Formula & Symmetry & Theory & Remark & Result \\
\hline
CaRb2S3SeZn2 & Cm, no. 8 & r²SCAN+D4 & - & highest Γ-point phonon frequency of the simulation cell 327.6 cm-1; E_mix (ref. Rb2CaZn2Se4 and Rb2CaZn2S4, both C2/m) -0.975 meV/atom \\
Fe2Mn2Ni2Pd & Imm2, no. 44 & r2SCAN & doubtful & highest Γ-point phonon frequency of the simulation cell 303.0 cm-1; E_mix (ref. Mn2Fe2Pd3 and Mn2Fe2Ni3, both Imm2) 10.33 meV/atom \\
Al3ScSe4Te2 & C2, no. 5 & HSE06 & - & highest Γ-point phonon frequency of the simulation cell 348.1 cm-1 \\
B7CLa & P-6m2, no. 187 & MACE-MPA-0 (machine-learned potential) & - & highest Γ-point phonon frequency of the simulation cell 1032 cm-1 \\
PdPtF8 & Imm2 & SevenNet-0 (machine-learned potential) & - & highest Γ-point phonon frequency of the simulation cell 641.0 cm-1 \\
YGaO3 & R-3c & SevenNet-0 (machine-learned potential) & - & highest Γ-point phonon frequency of the simulation cell 660.5 cm-1 \\
LaTiSnO6 & I-4 & MACE-MPA-0 (machine-learned potential) & - & highest Γ-point phonon frequency of the simulation cell 721.2 cm-1 \\
LiNb2O12Sr4Ta & I4/mmm, no. 139 & MACE-MPA-0 (machine-learned potential) & - & highest Γ-point phonon frequency of the simulation cell 830.4 cm-1 \\
Cu3MgO4 & Cmmm, no. 65 & PBEsol & doubtful & highest Γ-point phonon frequency of the simulation cell 567.1 cm-1 \\
ScAl3As4S16 & I-4 & PBEsol & - & highest Γ-point phonon frequency of the simulation cell 470.7 cm-1 \\
AgCdHgBSe4 & I-4 & optB88-vdW & - & highest Γ-point phonon frequency of the simulation cell 530.2 cm-1 \\
Ge4SiTa3 & P-43m, no. 215 & PET-OMat-S (machine-learned potential) & - & highest Γ-point phonon frequency of the simulation cell 305.7 cm-1 \\
Co3CuNi2W2 & C2, no. 5 & EAM (force field) & - & highest Γ-point phonon frequency of the simulation cell 350.9 cm-1; E_mix (ref. W2Co3Ni3 and W2Co3Cu3, both R32) -1.029 meV/atom \\
AlCu3Zr2 & Fmmm, no. 69 & PET-OMat-S (machine-learned potential) & - & highest Γ-point phonon frequency of the simulation cell 334.4 cm-1 \\
KNaTlPO4 & I-4 & PBEsol & - & highest Γ-point phonon frequency of the simulation cell 962.2 cm-1 \\
Cr2SiSn3 & C2, no. 5 & PET-OMat-S (machine-learned potential) & not the ground state; doubtful: it relaxed to a cell whose proportions differ from the given one's by over 8% & highest Γ-point phonon frequency of the simulation cell 291.7 cm-1; E_mix (ref. CrSi2 and CrSn2, both Fddd) 200.8 meV/atom \\